crystal  system  theory  remark  result
(010) 180° DW in polar Pca21-phase Zr$_{0.75}$Hf$_{0.25}$O$_{2}$  with the tetragonal pattern kept and the polar layers in register, cations ordered with one Hf in each 12-atom cell  LDA on r2SCAN+rVV10 geometries  not checked against measurements; may be far too low, as this method favours a form midway through the step  barrier for rigid one-step wall motion, O staying in its cation tetrahedron 19.1 mJ/m²
the 180° domain wall on (10-10) in R3c LiNbO3  the X wall, at -1% biaxial strain across the polar axis  HSE06 on r2SCAN+rVV10 geometries  not checked against measurements; the cell's two walls differ  areal energy barrier for rigid domain-wall motion by one step 22.9 mJ/m²